Computed values

| compound | space group | method | rigidity modulus [GPa] | elastic modulus [GPa] | Poisson ratio | ρ_calc [g cm⁻³] | bulk modulus B [GPa] | A^U |
|---|---|---|---|---|---|---|---|---|
| KVO2(SO4)·H2O | P212121 | r2SCAN | 18.8 | 47.2 | 0.26 | 2.73 | 31.7 | 0.48 |